SrIrRh (Imma, no. 74) was studied in PBEsol, where its enthalpy of formation equals -0.2 eV atom⁻¹.
Within PBEsol, BePbPAs (I212121) is found to have a cell volume per atom of 22 Å³ per atom.